| Formula | Space group | System | Functional | Remark | Result |
|---|---|---|---|---|---|
| Ba2CuO2F | R-3m, No. 166 | +1% biaxial strain in the (0001) plane | r2SCAN meta-GGA | - | static dielectric constant ε_0 12 |
| B2 MgLa | - | - | DFT-LDA | - | mean density of states in a window of roughly ±0.2 eV centred on E_F 0.983 states/eV per atom; mean Fermi velocity ⟨v_F⟩ 3.846 10⁵ m/s |
| FePdPt2 | P4/mmm, No. 123 | -0.75% uniaxial strain along [110] | PET-OMat-S (machine-learned potential) | - | average volume per atom 15 Å³/atom |
| TiV | Pm-3m | - | DFT-LDA | not the ground state; doubtful | mean density of states in a window of roughly ±0.2 eV centred on E_F 2.211 states/eV per atom; mean Fermi velocity ⟨v_F⟩ 3.187 10⁵ m/s |
| CaIn2O4 | Cmcm | - | r2SCAN meta-GGA | doubtful | harmonic average of the effective mass of holes over crystal directions 1.313 mₑ |
| CsRbSr2Bi2 | P4mm | - | PBEsol+D3 | - | average volume per atom 46 Å³/atom |
| LaAgSi | I41md | -1.2% biaxial strain in the (001) plane | PET-MAD-S 1.6 (machine-learned potential) | without LO-TO splitting | highest Γ-point phonon frequency 300 cm^-1 |
| Rb2KTlBr4 | P2/m | - | DFT (PBEsol) | - | heat of formation -1.6 eV per atom |
| Sr2AgAl | Fm-3m | - | MACE-MPA-0 (machine-learned potential) | - | heat of formation -0.2 eV per atom |
| ordered CdSe0.75Te0.25 | R3m, No. 160 | - | r2SCAN+SOC | - | heat of formation -0.7 eV per atom |
| MgZnCd2S3Se | Cm | - | BEEF-vdW | - | harmonic average of the effective mass of holes over crystal directions 0.368 mₑ; energy of mixing ΔE_mix (reference states: MgCd3S3Se and MgZn3S3Se, both in space group Cm) -0.766 meV/atom |
| SnPbGe3Si3 | Pm | - | optB88-vdW | - | average volume per atom 26 Å³/atom |